| Formula | Space group | Case | Functional | Remark | Result |
|---|---|---|---|---|---|
| the (11-25)[1-100] symmetric tilt grain boundary in hcp Os | - | - | RPBE | not checked against measurements | work of separation into two free surfaces 4.73 J/m2 |
| gaseous RhMeF2⁺ | - | quartet, cation of: difluoro(methyl)rhodium | ωB97X-D3(BJ) | - | Hirshfeld charge on Rh 1.01 e; Hirshfeld charge on the CH₃ ligand 0.30 e; Hirshfeld atomic charge of each F -0.15 e; unpaired spin population on rhodium from Hirshfeld analysis 2.25; methyl Hirshfeld spin population 0.09; integrated spin density on each F atom (Hirshfeld partitioning) 0.33 |
| D019 Rh₃Mo | - | - | r2SCAN | not checked against measurements | areal ballistic conductance for transport normal to the (0001) plane 0.859 ×10¹⁵ S/m²; areal ballistic conductance for transport normal to the (10-10) plane 0.751 ×10¹⁵ S/m²; areal ballistic conductance for transport normal to the (11-20) plane 0.756 ×10¹⁵ S/m²; areal ballistic conductance for transport normal to the (10-11) plane 0.883 ×10¹⁵ S/m²; average Sharvin conductance per unit area over all plane orientations 0.835 ×10¹⁵ S/m² |
| InGaZnO₄ in a low-density amorphous state at 4.75 g/cm³ | - | Zn atom (bonded to 3 O; 3.08 Å from the defect) at an O vacancy (charge +2; the missing O was bonded to 3 In; nearest metals In at 2.4 Å, In at 2.6 Å, In at 2.9 Å, Zn at 3.1 Å and In at 4.0 Å) | r2SCAN | not checked against measurements; a learned potential made the glass; without the cell's charged background, about 0.2 eV higher per unit of positive charge; with the core hole its sign may differ | Zn 1s binding energy shift without final-state effects, relative to the Zn average in the defect-free film 0.91 eV; initial-state Zn 1s core-level binding energy shift relative to the same atom in the defect-free structure 0.34 eV |
| In-Ga-Zn oxide (amorphous, 1:1:2 metal atomic ratio) | - | O atom (bonded to 1 Ga and 3 Zn; 3.96 Å from the defect) at interstitial H (charge +1; as a hydroxyl; nearest metals Ga at 2.3 Å, Zn at 2.4 Å, Zn at 2.5 Å, Zn at 2.6 Å and In at 3.1 Å) | r2SCAN | such values missed their lab check; a learned potential made the glass | nuclear quadrupole coupling constant C_Q of ¹⁷O 1.15 MHz; asymmetry parameter of the nuclear quadrupole interaction 0.45 |
| H-terminated 4H-SiC(0001) (one H per surface Si atom) | - | reaction Si-H* + RuO4 → Si-(RuO4·H)*, 0.98 nm² of surface per supercell | rev-vdW-DF2//r2SCAN+rVV10 | not checked against measurements; on the hexagonally stacked one of this polytype's two terraces | energy of the adsorbed products relative to the separated reactants -2.55 eV |
| Cl-passivated Si(001)-(2×1) with −1.5% biaxial in-plane strain | - | reaction Ge (second layer) + Si (top layer) → Ge (top layer) + Si (second layer) (direct exchange between the top two layers; the two bonded atoms swap places directly, with no adatom or vacancy to help), slab model with a 2.29 nm² lateral cell | rev-vdW-DF2//r2SCAN+rVV10 | not checked against measurements | reaction energy, E(products) − E(reactants) 0.31 eV |
| pair of neutral Tl and Pb atoms in vacuum | - | lowest electronic state obtained, classical binary collision, repulsive part of the potential only, lead on thallium at rest, incident energy in the lab frame | scalar-relativistic r2SCAN | not checked against measurements | nuclear stopping cross-section Sn(E) at E = 201 eV 637 eV Å²; nuclear stopping cross-section Sn(E) at E = 604 eV 1280 eV Å²; nuclear stopping cross-section Sn(E) at E = 2014 eV 2540 eV Å²; nuclear stopping cross-section Sn(E) at E = 6041 eV 4370 eV Å² |
| tetragonal TiSrO₃ | I4/mcm, no. 140 | V_Sr–Hᵢ center, charge 0, spin 1/2, about C1 symmetry, nucleus: O with 2 Ti at 1.88 to 1.98 Å and 3 Sr at 2.61 to 2.78 Å, 2.77 Å from the atom with the most spin | DD-PBE0 on HSE06 geometries | this charge is never the stable one; some of the distortion may be the host's own | ¹⁷O Fermi contact term -5.16 MHz; anisotropic ¹⁷O hyperfine coupling constant b (A∥ = a + 2b) -6.64 MHz; spin density integrated over the atom's Voronoi cell 0.038 electrons |
| diamond cubic Si | Fd-3m, no. 227 | Rhᵢ, charge state 0, total spin 1/2, approximate point group C2v | PBEsol on HSE06 geometries | not a gapped ground state in this method; sensitive to the k-mesh | N↑ − N↓ summed over all Rh atoms 0.26 electrons; N↑ − N↓ summed over all Si atoms 0.74 electrons |
| cubic-derived (Fm-3m) ZrO₂ (111) film with 5 layers of metal ions and vacuum on both sides | - | at -1.5% biaxial strain, bare, held to its symmetry | r2SCAN+rVV10 | not checked against measurements; keeps its phase only while its symmetry is held | surface stress f along the 7.08 Å cell axis (f > 0 for tension) 5.74 N/m; in-plane surface stress normal to the 7.08 Å lattice vector (positive = tensile) 5.73 N/m; absolute value of the shear surface stress τxy with x parallel to the 7.08 Å lattice vector 0.01 N/m |
| amorphous In-Ga-Zn oxide (In:Ga:Zn = 2:2:1) | - | O atom (bonded to 1 In, 1 Ga and 1 Zn; 3.74 Å from the defect) at interstitial H (charge -1; as H on metal; nearest metals Zn at 1.7 Å, Ga at 1.7 Å, Ga at 3.1 Å, Ga at 3.4 Å and Zn at 3.5 Å) | LAK on r2SCAN geometries | such values missed their lab check; a learned potential made the glass; usually not the lowest form at this charge | nuclear quadrupole coupling constant C_Q of ¹⁷O 5.56 MHz |